Calculated properties

a single Au adatom on monolayer 1T-ZrS2 was studied in r²SCAN+rVV10 (remark: this method missed its lab check on barriers; may depend on the cell and k-mesh), where its hopping diffusion barrier in the easiest direction equals 0.268 eV.
Within DFT (PBEsol), an isolated Mg adatom on H-terminated 4H-SiC(0001) (one H per topmost Si) (remark: the same calculation in r2SCAN+rVV10 missed its lab check on barriers; a barrier under about 0.01 eV isn't resolved) is found to have a hopping diffusion barrier in the easiest direction of 0.007 eV.
Within DFT (PBEsol), an isolated Ag adatom on an α-Al2O3(0001) slab hydroxylated to 15.3 bridging OH per nm² (remark: the same calculation in r2SCAN+rVV10 missed its lab check on barriers) is found to have a hopping diffusion barrier in the easiest direction of 0.203 eV and a hopping diffusion barrier in the second easiest direction of 0.327 eV.
a single Cl adatom on bare RuO2(110) was studied in RPBE (remark: the same calculation in r2SCAN+rVV10 missed its lab check on barriers; the slab's magnetism may be an artefact), where its hopping diffusion barrier in the easiest direction equals 0.564 eV.